Q: What does PBEsol give for Ti₄TaRu₃Al₂ (P4mm)?
A: The ΔH_f is -0.48 eV atom⁻¹.

Task: estimate the PET-OMat-S (machine-learned potential) result for ScGaAl₂N₄ (P3m1).
Answer: bulk modulus B 165 GPa

Q: What does SCAN+rVV10 give for ordered Sn₁.₅Si₁.₅C (P3m1)?
A: The average DOS within approximately ±0.2 eV of the Fermi level is 0.309 states/eV per atom.

Task: estimate the HSE06+D3 result for LuScTe₂BrCl (Pmm2).
Answer: average volume per atom 31.9 Å³/atom

Q: What does SevenNet-l3i5 (machine-learned potential) give for LaY₄Ta₂O₁₂ (Cm)?
A: The ΔH_f is -3.31 eV atom⁻¹.

Task: estimate the r²SCAN result for MgTiGa₂ (P4/mmm).
Answer: lowest optical phonon frequency at Γ (imaginary shown as negative) 145.1 cm-1

Task: estimate the HISS result for Sc2TiGaC (P4/mmm).
Answer: average volume per atom 16.3 Å³/atom

Task: estimate the PBEsol result for Ta3Ti2N5 (P-6m2).
Answer: calculated density 11.51 g cm⁻³, mean nearest-neighbour (NN) spacing 2.173 angstrom, unit-cell edge length a 2.909 angstrom, length of lattice vector c 13.95 angstrom and average of the 6 shortest interatomic distances from the Ti site 2.159 angstrom

Task: estimate the HSE06 result for CuSc₂O (R3m) (+3% biaxial strain parallel to (0001)).
Answer: lowest optical phonon frequency at Γ (imaginary shown as negative) 142.4 cm-1

Task: estimate the rSCAN result for MgScPtAu (F4̄3m) (remark: doubtful: it includes the strain energy of another functional's geometry).
Answer: ΔH_f -0.95 eV atom⁻¹

Task: estimate the mBEEF result for Ti₃Pt₂CoAl₃ (P6̄2m).
Answer: average DOS within approximately ±0.2 eV of the Fermi level 0.420 states/eV per atom

Task: estimate the PET-MAD-S 1.6 (machine-learned potential) result for LuCu₄In (F4̄3m) (+1.2% biaxial strain parallel to (001)).
Answer: E(ε) − E(0) 2.165 meV per atom and mean in-plane stress σ_∥ (positive = tensile) 1.976 GPa